DFT results

Task: estimate the r²SCAN result for Mg3Pt (P63cm, no. 185).
Answer: unscreened free-carrier plasma energy ħω_p 4.83 eV, energy of the lowest-lying plasmon 13.43 eV, −Re(ε)/Im(ε) at a wavelength of 633 nm 0.57, fraction of incident sunlight absorbed by an opaque specimen 28 %, visible light transmittance of a 10 nm film 29 % and hyperbolic spectral bandwidth Δ(ħω) 0.00 eV

Q: What does r²SCAN+rVV10 give for NbBi2 (I4/mcm, no. 140)?
A: The atomic volume is 24.4 Å^3/atom.

Task: estimate the r²SCAN result for NiPt5Cu4 (P4/mmm, no. 123).
Answer: Ni-projected spin moment magnitude from a calculation with spin-orbit coupling 1.04 μB and net spin moment with SOC 1.67 μB per formula unit

Task: estimate the r²SCAN result for CaCoGe2 (Cmcm).
Answer: average imaginary part of the interband relative permittivity (800–2500 nm) 25